First-principles data

r²SCAN gives Co2 Mn1 N3 [Cc, monoclinic] a magnetic moment of 0.00 μ_B/atom.